Computed values

RPBE at r2SCAN's lattice run on wurtzite ZnO [P63mc], Cu on Zn's site next to N on O's site, charge 0, Cs symmetry finished: length of the defect's N-Cu bond = 1.842 Å